Computed values

| formula | system | theory | formation energy in the +1 charge state with the Fermi level at the valence band maximum [eV] | formation energy in the -1 charge state with the Fermi level at the valence band maximum [eV] |
|---|---|---|---|---|
| tetragonal Er2Ge2O7 | Cl replacing O, 8b site (0.06, 0.66, 0.18), under growth conditions most favorable to the defect | r2SCAN with HSE06 band edges | -1.53 | 6.99 |